Simulation summary

DFT-r2SCAN predicts that Pt9Si in Cmcm has a volume of 15.5 Å³ per atom. r²SCAN+U predicts that Cs₂PbFeI₅F in Cm has a lead of parallel spins over the best other order of -4 meV per magnetic atom. DFT-r2SCAN predicts that FeO₃ in Im3̄ has a theoretical band gap of 0.55 eV. r²SCAN+U gives orthorhombic copper niobate a shear modulus of 68 GPa and a Young's modulus of 175 GPa. DFT-HSE06 gives Ni₈MnAlO₈(BO₃)₂ in Pm a largest atomic moment of 3.31 μB, a magnetisation of 0.20 T and a lead of parallel spins over the best other order of -19 meV per magnetic atom. HSE06 fit to orders, Monte Carlo predicts that NaMnCrO4 in Imma has a Curie temperature by the fit to orders in HSE06 of 36 K. r²SCAN+rVV10 predicts that MgWMo2Se6 in P-1 has a volume of 20.3 Å³ per atom. DFT-r2SCAN predicts that WN2 in P-6m2 has a density of 12.32 g/cm³, an energy above competing phases of 108 meV/atom and a cohesive energy of 6.21 eV/atom. Experiment gives WN2 (phase not stated) a density of 7.7 g/cm³ (298 K). r²SCAN+rVV10 predicts that Cu₄CrSe₅ in R3m has an energy of formation of -0.33 eV per atom. DFT-r2SCAN gives CaPd₅C₃ in P3̄m1 a volume of 15.0 Å³ per atom. DFT-r2SCAN predicts that NbSiO4 in P1 (no spin) has a volume of 12.9 Å³ per atom. DFT-r2SCAN predicts that Ti14SiO30 in P-42m has a net moment of 0.00 μB per atom. r²SCAN+rVV10 gives CoPt₂IrTe₆ in P1̄ a volume of 22.6 Å³ per atom. r²SCAN+rVV10 gives Cs₂MnVSe₄ in P4₂22 a volume of 31.9 Å³ per atom. DFT-r2SCAN predicts that Mn₄NiSi₅ in P2₁2₁2₁ has an energy of formation of -0.34 eV per atom. DFT-r2SCAN predicts that Co₂IrAl₄ in P4/mmm (remark: the magnetic order is undecided) has a largest atomic moment of 0.46 μB, a magnetisation of 0.00 T, a size of the spin polarisation at Fermi level of 0.00 % and a lead of parallel spins over the best other order of -1 meV per magnetic atom. r²SCAN+rVV10 gives CuHgPCl in C2/m a volume of 27.4 Å³ per atom. DFT-r2SCAN gives TiMn2SiC2 in P63/mmc a bulk modulus of 197 GPa. DFT-HSE06 predicts that CsBaSi₂NH₆F₂₂ in P1 has a theoretical least direct gap of 6.94 eV. r²SCAN+rVV10 predicts that Y2FeS5 in P21/c has a theoretical band gap of 0.70 eV. DFT-r2SCAN predicts that Cs4KS5 in Cm has a volume of 42.0 Å³ per atom. DFT-r2SCAN predicts that Bi₈IrO₁₅ in Cm has a net moment of 0.00 μB per atom. DFT-r2SCAN gives BaSnSb₂S₆ in R3̄ an energy of formation of -0.81 eV per atom. DD-r²SCANH with spin-orbit coupling predicts that Ag₃VS₄ in P4̄3m has a theoretical band gap of 2.15 eV. DFT-r2SCAN gives Tl2Mg3PdO8 in R-3m a density of 7.00 g/cm³, an energy above competing phases of 15 meV/atom and a cohesive energy of 4.26 eV/atom. r²SCAN+rVV10 gives Tm₂Ge₃Te₆ in C2 a volume of 30.3 Å³ per atom. DFT-r2SCAN predicts that CoPd₄Ga₃ in Pbam has a density of 10.16 g/cm³, an energy above competing phases of 86 meV/atom, a cohesive energy of 4.19 eV/atom and a states at Fermi level of 0.35 per eV per atom. r²SCAN+rVV10 predicts that the (100) surface plane of BiHfCl₇ in Pmc2₁ has a surface energy of 0.11 J/m². r²SCAN+rVV10 gives Mn2HTeBr in I4mm an energy of formation of -0.48 eV per atom. DFT-r2SCAN gives Au2ScRuO6 in P-1 a net moment of 0.00 μB per atom. r²SCAN+U gives FeMoO3 in C2/m a bulk modulus of 159 GPa. DFT-r2SCAN gives Ba3GaTiN4 in Pnna a net moment of 0.00 μB per atom.